* Na3Bi (Fm-3m): r2SCAN+rVV10 density 4.27 g/cm³, energy above competing phases 10 meV/atom, cohesive energy 1.97 eV/atom [experimental value: Na3Bi (P63/mmc): density = 3.7 g/cm³]
* triclinic Ca₂TiV₂F₁₈ (P1̄): DFT-r2SCAN change of the mean refractive index with pressure 26.74 10⁻³ per GPa, largest stress-optic coefficient 7.27 per TPa, largest Brillouin figure n⁷p²/ρv 198.6 10⁻⁹ m² s/kg
* Zn2P2Se6 (P-31c): HSE06+D3 calculated least direct gap 2.59 eV, density 5.13 g/cm³, energy above competing phases -33 meV/atom
* tetragonal RbClF₂ (I4/mcm): r2SCAN+rVV10 density 3.33 g/cm³, energy above competing phases 7 meV/atom, cohesive energy 2.82 eV/atom
* tetragonal NaLuW₂O₈ (I4̄): DFT-HSE06 calculated least direct gap 5.26 eV
* orthorhombic In₂TiOF₄ (Pnma): r2SCAN+rVV10 with independent particles and HSE06's gap electronic permittivity by independent particles 4.72, spread of the onset of absorption between polarisations 0.37 eV, limiting solar efficiency of a film 500 nm thick 9.6 %, absorption coefficient at 589 nm 0.00 per μm
* orthorhombic K₂BaCdAs₂ (Pmc2₁): DFT-r2SCAN volume 31 Å³ per atom
* tetragonal NaTlSe (P4/nmm): DFT-r2SCAN mean electron mass 0.28 electron masses